Rb2SBr6 in Fm-3m / r2SCAN+rVV10 / volume: 30.6 Å³ per atom